Calculated properties

GGA-PBEsol predicts that the band of the rock of CH3 bonded to Si (the highest in wavenumber of 3 such; 3 modes per cell) at the reacting site before the step O-SiMe3* + HfCl4 → O-HfCl3* + SiMe3Cl (earlier: SiMe3(NMe2) binds at O-H and loses NMe2 as HNMe2) on α-cristobalite SiO2(101) with 4.9 single silanols per nm² (1.6 nm² cell) (remark: not checked against measurements; rough, from few k-points) has an in-plane IR intensity per cell (x + y) of 370 km/mol.
GGA-PBEsol predicts that the band of the Si-H stretch of SiH bonded to three Si (3 modes per cell) beside the reacting site before the step SiHCl3(g) → SiHCl2* + Cl* (at two bonded surface atoms (bare Si and bare Si)) on otherwise H-covered Si(110) (1.3 nm² cell) (remark: not checked against measurements) has an out-of-plane IR intensity per cell of 21 km/mol.
GGA-PBEsol predicts that the band of the scissor of NH2 bonded to Hf and Si (3 modes per cell) at the reacting site after the step N-H* + HfBr4 → N-HfBr3* + HBr on β-Si3N4(0001) (NH2: 6.0 nm⁻², NH: 6.0 nm⁻²) (1.5 nm² cell) (remark: not checked against measurements; the product may have lower forms; rough, from few k-points) has an in-plane IR intensity per cell (x + y) of 27 km/mol.